Simulation summary

[GGA-PBEsol] La4S2TeSeH4 (#12), biaxial ε_∥ = +1.5%, (010) plane: volume = 19.2 Å³/atom